{"compound": "Pd3Si", "space_group": "Pm-3m", "method": "r²SCAN", "lowest optical phonon at the zone centre (negative if imaginary) [cm⁻¹]": -90.55}